DFT results

When the SiH2CH3 adsorbate on (021)-oriented C49 TiSi2 terminated by its Si plane (lattice constants a < c < b) is calculated with rev-vdW-DF2, the shortest bond from adsorbate Si to surface Si is 2.31 Å, the shortest bond from adsorbate Si to surface Ti is 2.91 Å, the shortest bond from adsorbate H to surface Ti is 1.97 Å, the C-H bond length within the adsorbate is 1.10 Å, the C-Si bond length within the adsorbate is 1.87 Å and the longest Si-H bond length within the adsorbate is 1.56 Å.